Simulation summary

Within r²SCAN with half a core hole, an O atom (neighbours Ga at 1.89 Å (which has 4 O), Zn at 1.98 Å (4 O), Zn at 2.07 Å (4 O), In at 2.24 Å (5 O); 3.23 Å from the defect) at an O vacancy (charge +2; the missing O was bonded to 1 In, 1 Ga and 1 Zn; nearest metals Zn at 2.0 Å, Ga at 2.3 Å, In at 2.5 Å, Ga at 3.1 Å and Ga at 3.3 Å) in non-crystalline InGaZnO4 (1 eV broadening, energy scale calibrated to ZnO's measured peak) (remark: such values missed their lab check; a learned potential made the glass) is found to have an O K-edge onset energy (σ = 0.25 Mb) of 532.46 eV, a normalized first moment of the O K-edge XAS spectrum over 528–548 eV of 538.65 eV, an oxygen K-edge absorption peak energy (1st of 3 peaks) of 535.2 eV, an absorption peak position E_peak at the O K edge (peak 2 of 3) of 537.2 eV and an O K-edge absorption peak energy (3rd of 3 peaks) of 542.2 eV.